Calculated properties

crystal & symmetry & case & method & remark & result \\
\hline
pure-silica zeolite A (SiO2) & - & vanadium substituting for Si & the study of a defect in HSE06 (with r²SCAN's lattice and size correction) & - & depth of the defect donor level from the conduction band edge (HSE06 hybrid functional) 5.05 eV; defect acceptor ionization energy EA − EV calculated with HSE06 5.02 eV; HSE06-calculated depth ΔE of the deepest defect level from the closer of Ec and Ev 2.33 eV \\
CaB2C6 & Fmm2, orthorhombic & - & DD-RSH-CAM & - & calculated Eg (DD-RSH-CAM) 1.13 eV \\
CaCd2As2 & P-3m1, trigonal & - & DFT-r2SCAN & - & ΔEf -0.75 eV/atom \\
Ca16PdSi7O32 & Cm, monoclinic & - & DFT-r2SCAN & the magnetic order is undecided & total magnetic moment per atom 0.04 μ_B/atom \\
TaPdPt2 & Pmmn, orthorhombic & - & r²SCAN+rVV10 & - & K0 278 GPa \\
SrGaH5 & Pnma, orthorhombic & - & DFT-HSE06 & - & calculated minimum vertical gap between the valence and conduction bands 4.73 eV; calculated band-gap energy (incl. SOC) 4.60 eV \\
Sm2RhAl4Ge2 & I4/mmm, tetragonal & - & DFT-r2SCAN & - & calculated density 6.18 g/cc; E_hull (compound itself excluded from the hull) -43 meV atom⁻¹; D(EF) 0.23 per eV per atom \\
LuNiSi2 & Cmcm, orthorhombic & (1 3 1) surface, non-spin-polarized & DFT-r2SCAN & - & work function Φ 4.20 eV \\
ordered Hg0.75Zn0.25S & P-43m, cubic & (1 0 0) surface & r²SCAN+rVV10 & - & specific surface energy 0.35 J/m² \\
Gd3Mo6SbO24 & P1, triclinic & - & DFT-r2SCAN & - & ΔEf -2.48 eV/atom \\
Ca2InAsN4 & Pmn21, orthorhombic & (2 3 0) surface & DFT-r2SCAN & - & specific surface energy 0.98 J/m² \\
Na2PdF5 & C2/c & - & r²SCAN+rVV10 & - & Wulff-shape surface energy Σγ_hkl A_hkl/ΣA_hkl 0.44 J/m²; Wulff area fraction of the main facet family 38 %; flatness of the equilibrium crystal shape 1.22; elongation of the equilibrium morphology 1.14; ECS sphericity 0.874; formation energy of a 5-nanometer particle -2.248 eV/atom \\